{"formula": "Pb2GaNbO6", "sg": "P4/mmm", "xc": "PBEsol", "cell parameter a [Å]": 3.971, "lattice parameter c [Å]": 7.935, "mass per unit volume [g/cm^3]": 8.930, "mean nearest-neighbour distance [Å]": 2.109, "average bond length from Nb to its 6 closest atoms [Å]": 1.979}
{"formula": "alpha-GeS", "expt.": "formation enthalpy = -69 kJ/mol (orthorhombic)", "xc": "PBE", "remark": "doubtful: it includes the strain energy of another functional's geometry", "E_f [eV per atom]": -0.27}